a PtSSe (Se-Pt-S from the bottom) on ZrS₂ bilayer as its top layer slides from the AbC AbC into the AbC BcA stacking (sites lettered from the bottom, anions in capitals, strained to a common lattice) was studied in HSE06-D3(BJ) on r2SCAN+rVV10 geometries (remark: not checked against measurements), where its change in the electrostatic potential step (vacuum above minus below) equals 42.4 mV and its switchable 2D polarization (half the magnitude of the change in the vertical dipole per area) equals 0.188 pC/m.

a bilayer of SnSSe (S-Sn-Se from the bottom) on HfSe2 sliding from AbC AcB to AbC BaC stacking (sites lettered from the bottom, anions in capitals, strained to a common lattice) was studied in HSE06-D3(BJ) on r2SCAN+rVV10 geometries (remark: not checked against measurements), where its change in the electrostatic potential step (vacuum above minus below) equals -76.6 mV and its switchable 2D polarization (half the magnitude of the change in the vertical dipole per area) equals 0.339 pC/m.

Within r2SCAN+rVV10, a WGe₂N₄ homobilayer, layers parallel, sliding from AbBcBbA BcCaCcB into AbBcBbA CaAbAaC stacking (sites lettered from the bottom, anions in capitals) (remark: not checked against measurements) is found to have a change in the electrostatic potential step (vacuum above minus below) of -241.1 mV, a switchable 2D polarization (half the magnitude of the change in the vertical dipole per area) of 1.067 pC/m, an interlayer binding energy of 28.07 meV/Å², a sliding barrier of 18.04 meV per unit cell, a sliding barrier per area of 2.319 meV/Å² and a peak interlayer shear stress of 669 MPa.

Within HSE06-D3(BJ) on r2SCAN+rVV10 geometries, a bilayer of GaSe-type GaInSe2 (Se-Ga-In-Se from the bottom) on SnSe2 sliding from AbC AccA to AbC BaaB stacking (sites lettered from the bottom, anions in capitals, strained to a common lattice) (remark: not checked against measurements) is found to have a change in the electrostatic potential step (vacuum above minus below) of -57.3 mV and a switchable 2D polarization (half the magnitude of the change in the vertical dipole per area) of 0.254 pC/m.